DFT results

Crystal & Space group & Theory & Shortest center-to-vertex distance in the Sr coordination polyhedron [Å] & Longest Sr bond length in the first coordination shell [Å] \\
\hline
AuAgSr$_2$O$_4$ & C2/m, #12 & HSE06 & 2.546 & 2.593 \\